Simulation summary

Q: What does r2SCAN meta-GGA give for a Pd₆Si(0 1 1) slab [Cmcm, #63] (remark: perhaps lowered by a distortion)?
A: The specific surface energy is 1.57 J m-2.

Task: estimate the r2SCAN meta-GGA result for an ordered Ga₀.₂Al₀.₈Sb(1 0 0) slab [I4̄, #82].
Answer: specific surface energy 0.72 J m-2

Q: What does r²SCAN+rVV10 give for an ordered Mg₀.₇₅Hg₀.₂₅Te(2 1 0) slab [P4̄3m, #215]?
A: The specific surface energy is 0.45 J m-2.

Task: estimate the r2SCAN meta-GGA result for an ordered Sn₀.₂₅Ge₀.₇₅(2 1 1) slab [P4̄m2, #115].
Answer: specific surface energy 0.92 J m-2

Q: What does DFT (PBEsol) give for a SrNiIn₄(1 3 0) slab [Cmcm, #63] (no spin)?
A: The specific surface energy is 0.88 J m-2.

Task: estimate the r²SCAN+rVV10 result for a Sr₇Bi₃O₂(0 0 1) slab [I4/mmm, #139].
Answer: specific surface energy 0.46 J m-2

Task: estimate the r2SCAN meta-GGA result for a Sr₃Ge₂N₂(2 0 1̄) slab [P2₁/m, #11].
Answer: specific surface energy 0.72 J m-2

Q: What does r2SCAN meta-GGA give for a Sr₄HfO₆(123̄2) slab [R3̄c, #167]?
A: The specific surface energy is 1.04 J m-2.